First-principles data

| Crystal | Space group | System | Method | Mean atomic volume [Å^3/atom] |
|---|---|---|---|---|
| TiZn$_2$Se$_2$S$_2$ | Fmm2 | - | r2SCAN | 23.5 |
| GaLiSTe | Cc | - | vdW-DF3-opt1 | 24.2 |
| Li$_5$NBr$_2$ | Immm | - | PET-OMAD-S (machine-learned potential) | 16.8 |
| ordered TaSi$_{1.5}$Ge$_{0.5}$C$_2$ | R3m | at 6 GPa | HISS | 13.0 |
| SrN$_3$Cl | P2$_1$/m | - | PBEsol | 16.5 |
| ordered Ta$_3$Al$_{0.5}$Ga$_{0.5}$ | Pm$\bar{3}$ | - | r2SCAN | 17.3 |
| Au$_5$Mn | Cmmm | - | PET-OMat-S (machine-learned potential) | 17.5 |
| ordered Sr$_{0.5}$Ca$_{0.5}$Br | R$\bar{3}$m | - | r2SCAN | 40.4 |
| Y$_4$Se$_3$SCl$_4$ | Fmm2 | - | MACE-MPA-0+D3(BJ) (machine-learned potential) | 27.9 |
| CuNa$_2$RbS$_2$ | I4/mmm | - | BEEF-vdW | 28.2 |
| ordered Ge$_{0.5}$Si$_{0.5}$C | P$\bar{6}$m2 | at 4.5 GPa | rev-vdW-DF2 | 13.4 |
| elpasolite CuKCs$_2$F$_6$ | - | -0.8% biaxial strain in the (111) plane | HSE06 | 18.2 |
| ScY$_2$MgP | P4/mmm | - | HISS | 28.1 |
| Ga$_3$V$_2$Ti | Cmmm | +2.4% uniaxial strain along [010] | MS-PBEl | 14.5 |
| ordered BaCa$_2$PSb$_{0.5}$As$_{0.5}$ | I4mm | - | SevenNet-l3i5 (machine-learned potential) | 38.4 |
| SrPd2In | P63/mmc | +1% uniaxial strain along [11-20] | HSEsol | 23.2 |